Bi2In2LuAs (P-6m2, No. 187) by DFT-LDA => near-Fermi-level density of states (DOS, window half-width ≈ 0.2 eV) 0.061 states/eV per atom